a shorted capacitor of tetragonal (P4mm) PbZr0.5Ti0.5O3 (001) between Au(001) electrodes (16 cation planes thick, ending in (Zr,Ti)O2 below and PbO above, ordered alloy, fcc Au strained to fit the film, abrupt single-domain model, polarized away from the top interface, at the interface that the polarization points away from) was studied in r2SCAN+rVV10 (remark: not checked against measurements), where its number of contacts per unit area between film O and electrode Au atoms equals 6.3 per nm², its smallest interatomic separation between film-side O and electrode-side Au equals 2.13 Å, its average O(film)–Au(electrode) bond length equals 2.16 Å, its number of contacts per unit area between film Pb and electrode Au atoms equals 6.3 per nm², its smallest interatomic separation between film-side Pb and electrode-side Au equals 2.81 Å and its average Pb(film)–Au(electrode) bond length equals 2.81 Å.